DFT results

## zinc-blende ZnS(110), with one H2S for each top Zn, a third of them split into SH and H, Hf atom (in Cl4Hf; bonded to 4 Cl, and to 2 S of the surface) of reacted HfCl4 (turned into Cl4H2HfS (with H2S from the slab, on S and Zn)), coverage 0.82 per nm²
r2SCAN on r2SCAN+rVV10 geometries results
remark: the surface is metastable, as it has a lower form; other products may be lower; less sure, as electrons probably drifted into a level that the hole pulls down
Q_Bader of Hf (final state, incl. core-hole charge): 2.30 e
screening electrons gained by the adsorbate with the core hole (Bader count, which overstates charge transfer): 0.38

## hydroxylated α-Al2O3(0001) (15.3 bridging OH/nm²), Hf atom (in a molecule with no bond to the surface; bonded to 4 N) of intact adsorbed Hf(NEt2)4, areal coverage of 0.73 per square nanometer
r2SCAN on r2SCAN+rVV10 geometries results
Hf Bader charge (ground state): 2.33 e
Q_Bader of Hf (final state, incl. core-hole charge): 2.31 e
screening electrons gained by the adsorbate with the core hole (Bader count, which overstates charge transfer): 0.07

## fluorinated (001)-oriented m-HfO2 slab with 7.6 bridge-bonded F atoms per nm², surface Hf atom (bonded to 5 O and 2 F, and to N of the adsorbate; 1.3 Å below the adsorbate-free surface's top heavy atom) beside intact adsorbed N2H4, areal coverage of 0.95 per square nanometer
r2SCAN on r2SCAN+rVV10 geometries results
remark: one of several forms of this termination; the surface is metastable, as it has a lower form
Hf Bader charge (ground state): 2.68 e
Q_Bader of Hf (final state, incl. core-hole charge): 2.83 e

## monoclinic HfO2(010) between Mo(110) electrodes with 5.6 more O per nm², Hf atom (bonded to 6 O at 2.02 to 2.21 Å and 1 H at 2.15 Å; bonded to the added H; 3.2 Å into the monoclinic HfO2(010) from the electrode's outer plane) at H on O's site (1.8 Å into the monoclinic HfO2(010) from the electrode's outer plane) in a stack
DFT (r2SCAN) results
remark: one small model of the interface
Hf Bader charge (ground state): 2.66 e
increase in electron population on the core-hole atom from states within about 1 eV of the Fermi energy: 0.40

## amorphous SiO2 with 2.1 OSiMe3 and 2.1 OH per nm², Hf atom (bonded to 4 Br, and to 2 O of the surface) of intact adsorbed HfBr4, coverage 0.69 per nm²
r2SCAN on r2SCAN+rVV10 geometries results
remark: one small patch, and a learned potential made the glass; the surface is metastable, as it has a lower form
Hf Bader charge (ground state): 2.32 e
Q_Bader of Hf (final state, incl. core-hole charge): 2.24 e
screening electrons gained by the adsorbate with the core hole (Bader count, which overstates charge transfer): 0.17

## hydroxylated anatase TiO2 (001) facet with 4.7 singly coordinated OH groups per nm², Hf atom (bonded to 4 Br, and to 4 O of the surface) of intact adsorbed HfBr4, areal coverage of 0.78 per square nanometer
r2SCAN on r2SCAN+rVV10 geometries results
remark: the real surface's full reconstruction is left out
Hf Bader charge (ground state): 2.44 e
Q_Bader of Hf (final state, incl. core-hole charge): 2.44 e
screening electrons gained by the adsorbate with the core hole (Bader count, which overstates charge transfer): 0.54

## amorphous Ta50N32O18 with one added Hf atom, relaxed from the largest voids, site-averaged
DFT (r2SCAN) results
remark: a learned potential made the glass
QB(Hf), relaxed site: 2.08 e
Bader volume of Hf at its equilibrium site: 12.2 Å3
local magnetic moment of Hf in the relaxed position: 0 Bohr magnetons
shortest interatomic distance from Hf after relaxation: 2.06 Å

## pristine GaN (10-10) facet, Hf atom (bonded to 4 Cl, and to 2 N of the surface) of intact adsorbed HfCl4, areal coverage of 1.01 per square nanometer
r2SCAN on r2SCAN+rVV10 geometries results
remark: less sure, as electrons probably drifted into a level that the hole pulls down
Q_Bader of Hf (final state, incl. core-hole charge): 2.31 e
screening electrons gained by the adsorbate with the core hole (Bader count, which overstates charge transfer): 0.63

## hydroxylated β-Ga2O3(010), with 5.8 terminal OH and 5.8 bridging OH per nm², Hf atom (in C11H25HfN3; bonded to 3 N and 5 C, and to O of the surface) of reacted HfCp(NMe2)3 (turned into C11H25HfN3 (with H2 from the slab, on O)), coverage 0.73 per nm²
r2SCAN on r2SCAN+rVV10 geometries results
remark: other products may be lower
Hf Bader charge (ground state): 2.37 e
Q_Bader of Hf (final state, incl. core-hole charge): 2.34 e
screening electrons gained by the adsorbate with the core hole (Bader count, which overstates charge transfer): 0.25

## ScAl (Pm-3m), Hf on Al's site
DFT (r2SCAN) results
QTAIM atomic charge q(Hf): -0.19 e
μ(Hf): 0.74 Bohr magnetons
defect relaxation volume: 12.3 Å3
shortest hafnium-scandium distance: 2.98 Å
shortest hafnium-aluminum distance: 3.23 Å

## clean NiSi(010) (Pnma setting, b the shortest axis), Hf atom (in HfI2; bonded to 2 I, and to 3 Si and 3 Ni of the surface) of reacted HfI4 (split into HfI2 (on Ni and Si), I (on Ni) and I (on Si)), areal coverage of 0.89 per square nanometer
r2SCAN on r2SCAN+rVV10 geometries results
remark: the thin slab distorts; the surface is metastable, as it has a lower form; other products may be lower
Hf Bader charge (ground state): 1.60 e
Q_Bader of Hf (final state, incl. core-hole charge): 1.09 e
screening electrons gained by the adsorbate with the core hole (Bader count, which overstates charge transfer): 1.38

## silicon (P6_3/mmc), Hf_Si at the (0001) I3 (T2) stacking fault, charge state 0
r2SCAN (VASP) results
net atomic charge of Hf from Bader analysis, site nearest the fault plane: 1.5 e
d_min(Hf–Si) at the site closest to the fault plane: 2.573 Å
off-center displacement of Hf at the site closest to the fault plane: 0.04 Å
hafnium Bader net charge away from the fault (bulk-like site): 1.4 e
shortest Hf–Si bond length far from the fault: 2.532 Å
off-site shift Δr(Hf) at a site remote from the fault: 1.04 Å